Simulation summary

According to SevenNet-l3i5 (machine-learned potential), HfCoZn (space group No. 63) (+1.5% strain applied along the [100] axis) has a lowest q = 0 optical phonon frequency ν_opt (minus sign if imaginary) of 88.75 1/cm.

According to DFT (PBEsol), ScAg2InO4 (space group No. 164) has a lowest q = 0 optical phonon frequency ν_opt (minus sign if imaginary) of 32.68 1/cm, an average high-frequency dielectric constant of 5.943, an orientation-averaged phonon thermal conductivity at 300 K of 15.81 W/m-K, a κ_ph ∥ c at 300 K of 19.30 W/m-K, a mean κ_lat of the monoisotopic crystal at T = 300 K of 15.86 W/m-K and a polarization-averaged long-wavelength refractive index of 2.438.

At the DFT (PBEsol) level, RbTcF6 (space group No. 225) shows a lowest q = 0 optical phonon frequency ν_opt (minus sign if imaginary) of 13.16 1/cm.

At the DFT (r2SCAN) level, nickel monoaluminide (space group No. 59) shows a lowest q = 0 optical phonon frequency ν_opt (minus sign if imaginary) of 109.8 1/cm.

At the DFT (PBEsol) level, GaAlWO6 (space group No. 163) (at the lattice parameters of InAlWO6) shows a lowest q = 0 optical phonon frequency ν_opt (minus sign if imaginary) of -74.87 1/cm, an average high-frequency dielectric constant of 5.465, a polarization-averaged long-wavelength refractive index of 2.338 and an extraordinary minus ordinary refractive index of -0.132.

According to DFT (r2SCAN), SnPbScI7 (space group No. 8) has a lowest q = 0 optical phonon frequency ν_opt (minus sign if imaginary) of 14.99 1/cm, an average high-frequency dielectric constant of 5.852 and a polarization-averaged long-wavelength refractive index of 2.419.

At the SevenNet-0 (machine-learned potential) level, WPt2 (space group No. 71) shows a lowest q = 0 optical phonon frequency ν_opt (minus sign if imaginary) of 63.34 1/cm.

According to DFT (r2SCAN), Lu2OSeF2 (space group No. 166) ((11-20) biaxial strain, ε_∥ = +2%, ε_⊥ = 0) has a lowest q = 0 optical phonon frequency ν_opt (minus sign if imaginary) of 46.93 1/cm, an average high-frequency dielectric constant of 4.604 and a polarization-averaged long-wavelength refractive index of 2.146.

According to PET-OMAD-S (machine-learned potential), Zr2Ta2Pt (space group No. 139) has a lowest q = 0 optical phonon frequency ν_opt (minus sign if imaginary) of 79.65 1/cm.

At the DFT (r2SCAN) level, W2GaC (space group P63/mmc) (at 4.5 GPa) shows a lowest q = 0 optical phonon frequency ν_opt (minus sign if imaginary) of 62.16 1/cm.

At the DFT (LDA) level, iron disilicide (space group No. 225) (+3.6% equibiaxial strain in (001)) shows a lowest q = 0 optical phonon frequency ν_opt (minus sign if imaginary) of 281.8 1/cm.

According to PET-MAD-S 1.6 (machine-learned potential), Ga2Al2PSb3 (space group No. 25) has a lowest q = 0 optical phonon frequency ν_opt (minus sign if imaginary) of 58.34 1/cm, an orientation-averaged phonon thermal conductivity at 300 K of 18.63 W/m-K and a mean κ_lat of the monoisotopic crystal at T = 300 K of 18.97 W/m-K.